First-principles data

[CeCl₂(H₂O)₇]+ in aqueous media, capped square antiprismatic, doublet / ωB97M-V/SMD//B3LYP-D4 with no outer waters / Ce–Cl Wiberg bond index (min) 0.40 / highest Wiberg bond index (WBI) between Ce and Cl 0.48 / WBI_min(Ce–OH2) 0.28 / largest Ce–O(water) Wiberg bond index 0.30
amorphous 1:3:2 indium-gallium-zinc oxide, O atom (neighbours Ga at 1.85 Å (which has 4 O), Ga at 1.99 Å (4 O), Zn at 1.99 Å (4 O), In at 2.37 Å (5 O); 2.45 Å from the defect) at an O vacancy (charge 0; the missing O was bonded to 2 In and 1 Ga; nearest metals In at 1.6 Å, Ga at 1.9 Å, In at 2.0 Å, Ga at 3.2 Å and Ga at 3.2 Å) / LAK with a full core hole on r2SCAN geometries (remark: such values missed their lab check; a learned potential made the glass) / chemical shift of the O K absorption edge onset vs. the same atom with the defect absent -0.74 eV / O K-edge NEXAFS centroid shift referenced to the same atom without the defect -0.04 eV
Rh (space group Fm-3m), in biaxial tension in (111), equal strains in the plane, free along its normal / RPBE (remark: past the first instability in r2SCAN) / average biaxial true stress at 10% equibiaxial strain 27.5 GPa / average biaxial true stress at 12% equibiaxial strain 28.8 GPa / average biaxial true stress at 14% equibiaxial strain 29.1 GPa / average biaxial true stress at 16% equibiaxial strain 28.5 GPa
IGZO (space group P2/m), tungsten–lithium defect pair (W_In–Li_Zn), Ga and Zn arranged in rows, +2 charge state, 6-fold oxygen-coordinated In site, bond lengths 2.15 to 2.21 Å / r²SCAN / net Bader charge of one oxygen atom located 0.9 Å from the centre of the defect -1.14 e / net Bader charge of one oxygen atom located 2.0 Å from the centre of the defect -1.31 e / mean Bader charge on 2 O atoms at 2.4 Å from the defect centre -1.26 e / net Bader charge of one oxygen atom located 2.8 Å from the centre of the defect -1.32 e / Bader charge on a single O atom at 3.1 Å from the defect centre, the lower of 2 distinct values there -1.32 e / mean net Bader charge of 2 oxygen atoms located 3.1 Å from the center of the defect (algebraically higher of 2 site types there) -1.21 e
β-Si₃N₄(0001) slab terminated by 6.0 OH and 6.0 NH per square nanometer of surface, N atom (in C6H18HfN3; bonded to 2 C and Hf; one of 3 alike) of the adsorbed product of the step O-H* + Hf(NMe2)4 → O-Hf(NMe2)3* + HNMe2, areal coverage of 0.67 per square nanometer / PBEsol ΔSCF on r2SCAN+rVV10 geometries (remark: its lab check passed, but had no case like this; the surface is metastable, as it has a lower form; the product may have lower forms) / N 1s BE (vs. E_vac of the adsorbate-free surface, one-point calibration to experiment) 403.44 eV / N 1s chemical shift referenced to the substrate's own N 1s line 0.52 eV
gas-phase dissociative electron attachment e⁻ + 4-ClC6H4NH2 → C6H5ClN⁻ (SMILES [NH]c1ccc(Cl)cc1) + H, parent molecule: 4-chloroaniline / r2SCAN-D4//ωB97X-D3(BJ) (remark: not checked against measurements) / minimum energy thermochemically required for the reaction at 0 K 1.94 eV
Ir self-diffusion along the coincidence interface of Ir(111) with N-terminated wurtzite AlN(000-1), periodic interface cell with 4:3 surface cells, 30° between the lattices, AlN strain 1% × 1% / r²SCAN (remark: this method missed its lab check; an idealized interface) / Q ∥ [-101] (incl. any defect formation) 2.93 eV / Q ∥ [1-21] (incl. any defect formation) 2.93 eV / change in diffusion activation energy from bulk to boundary (direction of lowest activation energy) -1.39 eV
Pt(111)/wz-Al₀.₆₇Sc₀.₃₃N(0001)/Pt(111) heterostructure under short-circuit conditions, 8 cation planes thick, ordered alloy with zigzag chains of the rarer cation, fcc Pt strained to fit the film, abrupt single-domain model, with 1/3 N removed for each outermost cation at its top interface, polarized away from the top interface / PBEsol on r2SCAN+rVV10 geometries (remark: not checked against measurements) / out-of-plane electric field in the film (negative when opposite to the polarization) 3.1 MV/cm
gas-phase dissociative electron attachment e⁻ + In(tBu)2 → In(tBu) + tBu⁻ / ωB97M-V//ωB97X-D3(BJ) (remark: not checked against measurements) / minimum energy thermochemically required for the reaction at 0 K 0.86 eV
bare (110) face of tungsten, tetrakis(dimethylamido)hafnium adsorbed on a full inhibitor layer of N,N-dimethylaniline (bound by PhNMe2 → C8H10N* + ½ H2; 2.0 per nm²), A = 1.48 nm², P = 10 Pa / transition-state theory on optB88-vdW//r2SCAN+rVV10 (remark: not checked against measurements; with estimated vibrations) / common logarithm of the fraction of sites occupied by the intact molecule at equilibrium at 250 °C, disregarding reactions -6.0
c-indium oxide, nitrogen interstitial (Nᵢ), charge 0, C1 symmetry, local vibrational mode: the highest of 3, mainly a stretch of O-N / r²SCAN (remark: its lab check passed, but had no case like this) / vibrational frequency in the harmonic approximation 1158 1/cm / harmonic vibrational frequency with the defect's ¹⁴N replaced by ¹⁵N 1139 1/cm / harmonic LVM frequency with one ¹⁶O located 1.35 Å from the defect N replaced by ¹⁸O 1126 1/cm
the reaction MoO2* → MoO* + O* on Si-terminated tetragonal MoSi2(112) / RPBE//rev-vdW-DF2 (remark: a much lower path may exist) / reaction barrier measured from the adsorbed reactant 1.38 eV